Computed values

Calculations on S bound to the Ti vacancy in titanium(III) nitride (space group #225) (S neighboring 2 N, incl. Ti vacancy formation, μ_S from S2(g), μ_Ti from pure Ti) with r2SCAN+rVV10 on rescaled r2SCAN geometries (remark: not checked against measurements) yield a heat of solution without zero-point correction of 7.63 eV and a ZPE-corrected solution energy (ZPE from r2SCAN) of 7.67 eV.
With PBE0-D3(BJ) on r2SCAN+rVV10 geometries, we obtain for one H2 molecule in amorphous phase of Nb2O5 (deepest energy well in a single cell, centered 2.46 Å from the closest atom of the undisturbed matrix, with a closest contact of 2.46 Å between H and Nb) (remark: not checked against measurements; a learned potential made the glass) a ΔE_sol (free gas → dissolved state, negative if exothermic) of -0.20 eV.
Calculations on an extra Zn atom in amorphous Al2SiO5 (charge 0, mean over cells' lowest sites) with DD-PBE0 on r2SCAN geometries (remark: not checked against measurements; a learned potential made the glass) yield a formation energy with μ_Zn set to the energy of an isolated Zn atom of 0.57 eV.
With r2SCAN, we obtain for the I(i) defect in iridium (space group #225) (most favorable site, I 6-fold coordinated to Ir, μ_I referenced to HI consumed and H2 formed) (remark: not checked against measurements; the small cell strains the interstitial, raising its energy) a heat of solution without zero-point correction of 12.80 eV and a dissolution energy including zero-point vibrational energy of 12.85 eV.
With PBEsol on r2SCAN geometries, we obtain for the Ga(Al) defect in scandium trialuminide (space group #221) (remark: not checked against measurements) a dissolution energy of Ga with elemental bulk Ga and Al as reference states of -0.12 eV.
With r2SCAN+rVV10, we obtain for one HF molecule in low-density a-SiO2 (deepest energy well in a single cell, centered 2.7 Å from the closest atom of the undisturbed matrix, with a closest contact of 1.76 Å between H and O) (remark: not checked against measurements; the glass is a bond-switching model) a ΔE_sol (free gas → dissolved state, negative if exothermic) of -0.48 eV and a ΔZPE of dissolution of 0.07 eV.
Calculations on the Mn(W) defect in tungsten mononitride (space group #221) (chemical potentials bounded by the elemental phases or spontaneous vacancy formation, competing compounds not considered) with RPBE on r2SCAN geometries (remark: not checked against measurements) yield a dissolution energy of Mn from bulk Mn (W-rich) of 0.84 eV and a dissolution energy of Mn from bulk Mn (N-rich) of 0.37 eV.
Calculations on one Ar atom in amorphous SiBCN with 8% H (modelled as Si28B24N54C8H10) (at one cell's lowest site, centred 3.04 Å from the nearest atom of the undisturbed glass, closest contact Ar to H 3.03 Å) with PBE0-D3(BJ) on r2SCAN+rVV10 geometries (remark: not checked against measurements; the glass is a bond-switching model) yield a ΔE_sol (free gas → dissolved state, negative if exothermic) of -0.27 eV.